DFT results

AlH(CH3)2 + HBr → AlH(CH3)Br + CH4 protolysis transition state in the gas phase, on the singlet surface; ωB97X-D3(BJ); Al-C distance (breaking bond): 2.03 Å; Al-C Mayer bond order (breaking bond): 0.85; H-Br distance (breaking bond): 1.54 Å; H-Br Mayer bond order (breaking bond): 0.68; Al-Br distance (forming bond): 2.66 Å; Al-Br Mayer bond order (forming bond): 0.39
exit-channel complex of the gas-phase Ta(CH3O)5 + Al(CH3)3 → Ta(CH3O)4(CH3) + Al(CH3O)(CH3)2 ligand exchange, spin-zero state; ωB97X-D3(BJ); Ta-O distance (bond that the reaction breaks): 2.16 Å; Ta-O Mayer bond order (bond that the reaction breaks): 0.47; Al-C distance (bond that the reaction breaks): 4.66 Å; Al-C Mayer bond order (bond that the reaction breaks): 0.00; Ta-C distance (bond that the reaction forms): 2.19 Å; Ta-C Mayer bond order (bond that the reaction forms): 1.07
ZrO2(-111) (monoclinic, hydroxylated, bridging OH at 4.5 nm⁻²), surface O atom (bonded to 2 Zr, and to Zr of the adsorbate; 0.3 Å below the adsorbate-free surface's top heavy atom) beside the adsorbed product of the step O-H* + O-Zr(C5H5)(NMe2)2* → (O)2Zr(C5H5)(NMe2)* + HNMe2 (earlier: ZrCp(NMe2)3 binds at O-H and loses NMe2 as HNMe2), surface coverage 0.75 nm⁻²; r²SCAN on r²SCAN+rVV10 geometries (remark: the product may have lower forms); Bader charge of O (ground state): -1.29 e; Bader charge of O (with the core hole, counting its charge): -0.80 e
amorphous In-Ga-Zn-O (In:Ga:Zn = 2:1:2), In atom (bonded to 6 O at 2.07 to 2.28 Å), sample 7, generated by quenching, no defect introduced; r²SCAN with semicore states (remark: such values missed their lab check, which had only other elements; a learned potential made the glass); quadrupole coupling C_Q of ¹¹⁵In: -190 MHz
In-Ga-O in the amorphous phase (In:Ga at. ratio 1:1), O atom (bonded to 3 In; 3.33 Å from the defect) at an O vacancy holding two H (charge +2; as one H on metal and a hydroxyl; the missing O was bonded to 2 In and 1 Ga; nearest metals Ga at 1.8 Å, In at 2.3 Å, In at 2.9 Å, In at 3.7 Å and Ga at 3.7 Å); DFT (r2SCAN) (remark: not checked against measurements; a learned potential made the glass; without the cell's charged background, about 0.2 eV higher per unit of positive charge; with the core hole its sign may differ); initial-state O 1s binding-energy shift (relative to its element's mean in the defect-free film): -0.23 eV; initial-state O 1s binding-energy shift (relative to the same atom without the defect): 0.07 eV
interstitial H near the interface of amorphous Al2O3 on monolayer WSe2, 0.4 Å into the monolayer WSe2 from interface 2, bonded to 1 O at charge +1, bonded to 1 Al at charge -1, Fermi level at the VBM of monolayer WSe2, against H2 molecules; HSE06+D3(BJ) (remark: one site in one model; not checked against measurements); formation energy (charge 0): 1.93 eV
amorphous In-Ga-Zn oxide (In:Ga:Zn = 10:1:1), In atom (bonded to 6 O; 2.82 Å from the defect) at interstitial H (charge -1; as a hydroxyl; nearest metals In at 2.6 Å, In at 2.6 Å, In at 2.8 Å, In at 2.9 Å and Zn at 2.9 Å); LAK on r²SCAN geometries (remark: such values missed their lab check, which had only other elements; a learned potential made the glass; metals trap two of the electrons, and in HSE06 such forms are almost never as stable as charge +1; includes a lasting rearrangement of the glass; the sign means little, as η is near 1); quadrupole coupling C_Q of ¹¹⁵In: -111 MHz
alpha-alumina [R-3c], Mg_Al–Mg_Al pair, charge 0, spin 1, about Ci symmetry, nucleus: O with 3 Al at 1.85 to 1.93 Å and 1 Mg at 2.04 Å, 2.55 Å from the atom with the most spin, mean of 2 alike; PBEsol on HSE06 geometries; isotropic ¹⁷O hyperfine coupling a: -1.79 MHz; axial ¹⁷O hyperfine coupling b (A∥ = a + 2b): -4.99 MHz; quadrupole coupling eQVzz/h of ¹⁷O: 3.25 MHz; net spin on the atom (in its Voronoi cell): 0.061 electrons
hexagonal cobalt [P6_3/mmc], unsupported (0001) film with a thickness of 1.19 nm, made, thickness: 6 atomic layers, adsorbate: O (ordered, top side only), coverage: 9.6 atoms/nm²; DFT (PBEsol); height of O above the film's highest atom: 1.05 Å; shortest distance from adsorbed O to Co: 1.80 Å
CHC(O)CCHC/Ir(100); rev-vdW-DF2; shortest bond from adsorbate C to surface Ir: 1.93 Å; longest C-C bond length within the adsorbate: 1.51 Å; C-H bond length within the adsorbate: 1.10 Å; C-O bond length within the adsorbate: 1.22 Å
cubic Mo3Al [Pm-3n], one Ar atom captured by the Al monovacancy, Ar adjacent to 12 Mo, incl. Al vacancy formation, μ_Ar from Ar(g), μ_Al from pure Al; PBEsol on rescaled r²SCAN geometries (remark: not checked against measurements); solution energy (without zero-point energy): 9.64 eV; solution energy (with zero-point energy from r2SCAN): 9.66 eV
β-Si3N4(0001) with 6.0 NH2 and 6.0 NH per nm², reaction N-SiH(NMe2)2* + N → N-Si(NMe2)2* + NH (hydrogen abstraction by a radical; following N-H* + SiH(NMe2)3 → N-SiH(NMe2)2* + HNMe2; the grafted Si is bonded to one NH of the surface), 1.50 nm² cell; r²SCAN+rVV10 (remark: not checked against measurements; no other adsorption site was searched); adsorption energy before reaction (negative if bound): -0.13 eV